tetragonal Cu2Y2O2TeSe [No. 99] / HSE / calculated energy gap 2.04 eV
monoclinic NaVH2P2O8 [No. 15] / HSE / calculated energy gap 3.37 eV